- zinc-blende GaP [No. 216], Mn_Ga, global-minimum configuration found for each charge state: DFT-r2SCAN (remark: not checked against measurements) one third of the trace of the isotropic elastic dipole tensor, Tr(P)/3, in the -1 charge state with the Fermi energy at the valence-band edge (positive if the defect expands the lattice) 1.5 eV
- MoO₂(C₂H₄)Cl(a) → MoO₂Cl(a) + C₂H₄(a) on the molybdenum (110) surface: optB88-vdW//rev-vdW-DF2 (remark: the same calculation in rev-vdW-DF2 missed its lab check) forward barrier E_a,fwd, referenced to the adsorbed reactant 0.76 eV
- InGaZnO₄ [No. 10], Si_Ga–Zn_Ga pair, Ga and Zn ordered in rows, charge 0, atom: Si with 4 O at 1.64 to 1.68 Å, part of the defect: HSE06 ΔSCF on r²SCAN geometries (remark: such values missed their lab check; the frozen core may make Si's shifts 10 to 20% too large) ΔE_B(Si 2p) relative to Si_Ga (q = +1) -0.51 eV
- pristine Ru(0001), C atom (in C3H7Cl2Si; bonded to 2 H and 2 C) of reacted Si(nPr)Cl3 (split into C3H7Cl2Si (on Ru) and Cl (on Ru)), 0.99 nm⁻² coverage: r²SCAN ΔSCF on r²SCAN+rVV10 geometries (remark: not checked against measurements; other products may be lower) core-level C 1s binding-energy shift (relative to C bonded to 2 H and 2 C in gaseous Si(nPr)Cl3, after adding the adsorbate-free surface's work function) -1.46 eV, initial-state part of the C 1s shift (relative to C bonded to 2 H and 2 C in gaseous Si(nPr)Cl3, after adding the adsorbate-free surface's work function) 0.37 eV, final-state (screening) part of the C 1s shift (relative to C bonded to 2 H and 2 C in gaseous Si(nPr)Cl3, after adding the adsorbate-free surface's work function) -1.83 eV
- α-cristobalite SiO₂(101) terminated by 4.9 non-geminal single silanol groups per nm², reaction O-MoCl4* + MeOH → O-MoCl3(OMe)* + HCl (co-reactant's ligand exchange; following O-H* + MoCl5 → O-MoCl4* + HCl; the grafted Mo is bonded to one O of the surface), surface cell area 1.63 nm²: transition-state theory on HSE06-D3(BJ)//r²SCAN+rVV10 with a CCSD(T) cluster correction (remark: r2SCAN+rVV10 missed its lab check on barriers; the products lie above the transition state; the saddle may be that of another motion) log10(k/s⁻¹) from the adsorbed state at 400 °C 6.8
- vacancy-compensated Al-doped Pca2₁ ZrO₂, Al on 6.25% of cation sites and vacancies on 1.56% of O sites, ε_biax = -3%, (001) film, one Zr₃₀Al₂O₆₃ SQS, monodomain, axes: 1 long, 3 along P (P = 0 in fluorite): DFT (LDA) (remark: not checked against measurements) elastic tensor component C11 444 GPa, elastic tensor component C22 412 GPa, elastic tensor component C33 449 GPa, elastic tensor component C23 169 GPa, elastic tensor component C13 152 GPa, elastic tensor component C12 218 GPa
- monoclinic HfO₂, Si_Hf–Hᵢ pair, charge 0, spin 1/2, about C1 symmetry, nucleus: O with 1 Si at 1.67 Å and 2 Hf at 2.13 to 2.18 Å, 1.67 Å from the atom with the most spin: DFT-HSE06 (remark: this charge is never the stable one) oxygen-17 hyperfine interaction tensor eigenvalue closest to zero -43.3 MHz, oxygen-17 hyperfine interaction tensor eigenvalue with the middle absolute value -44.1 MHz, principal component of A(¹⁷O) with the largest absolute value -82.7 MHz, core contribution to the ¹⁷O Fermi contact term 9.81 MHz
- TaMoN [No. 129], r2SCAN-relaxed structure: DFT-r2SCAN (remark: the lattice has imaginary phonons at 295 K in one or more functionals) areal ballistic conductance for transport normal to the (001) plane 0.205 ×10¹⁵ S/m², areal ballistic conductance for transport normal to the (100) plane 0.742 ×10¹⁵ S/m², areal ballistic conductance for transport normal to the (110) plane 0.650 ×10¹⁵ S/m², areal ballistic conductance for transport normal to the (101) plane 0.693 ×10¹⁵ S/m², areal ballistic conductance for transport normal to the (111) plane 0.633 ×10¹⁵ S/m²
- H2O adsorbed on 4H-SiC(0001), with one H on each top Si atom, coverage 1.02 per nm², intact: CCSD(T)-corrected RPA+rSE//r²SCAN+rVV10 (remark: not checked against measurements) E_ad (negative values indicate attraction to the surface) -0.08 eV
- amorphous oxide of In and Zn in the atomic ratio 1:2, Zn atom (neighbours O at 1.93, 2.00 and 2.02 Å; H at 1.69 Å; nearest metal Zn at 3.06 Å; 1.69 Å from the defect) at an O vacancy holding one H (charge +1; as H on metal; the missing O was bonded to 3 In and 1 Zn; nearest metals Zn at 2.1 Å, In at 2.1 Å, In at 2.6 Å, In at 3.1 Å and In at 3.2 Å): HSE06 ΔSCF on r²SCAN geometries (remark: not checked against measurements; a learned potential made the glass; without the cell's charged background, about 0.2 eV higher per unit of positive charge) Zn 2p core-level shift (CLS) from the mean Zn binding energy in the pristine film -0.04 eV
- MoO2Cl2 adsorbed on Si0.5Ge0.5(100)-(2×1), with one Cl on each dimer atom, coverage 0.82 per nm², intact: ωB97M-V//r²SCAN+rVV10 (remark: not checked against measurements; one random arrangement of the alloy; at best metastable, as a reacted form is lower in r2SCAN+rVV10) E_ad (negative values indicate attraction to the surface) -0.45 eV
- [Ge(H₂PO₄)₂(OH)₂(H₂O)]⁰(aq), trigonal bipyramidal, singlet, ligand bound by 2 phosphoryl O, protonated at phosphoryl O ×4; ligand, in any protonation state: phosphate: B3LYP-D4/C-PCM with no outer waters largest harmonic wavenumber 3779 cm⁻¹